1. Li₂Mg₄GaAg [P4/mmm, #123]: PET-MAD-S 1.6 (machine-learned potential) energy of mixing from LiMg2Ag and LiMg2Ga in the Fm-3m structure -14.69 meV/atom